Simulation summary

## Sc2PCl2Br (P2/m)
rev-vdW-DF2 results
calculated Eg (direct): 1.378 eV